When trigonal VSeTe in P3m1, trigonal is calculated with LDA (VWN), the density of states within about 0.2 eV of the Fermi energy is 0.712 states/eV per atom, the Fermi-surface average of vF is 2.253 10⁵ m/s, the spin polarization near EF is 10.27 % and the maximum spin magnetic moment on a single atom is 0.770 Bohr magnetons.
When hexagonal intermetallic YZn2Ga6 in P6/mmm, hexagonal is calculated with DFT-r2SCAN, the density of states within about 0.2 eV of the Fermi energy is 0.363 states/eV per atom.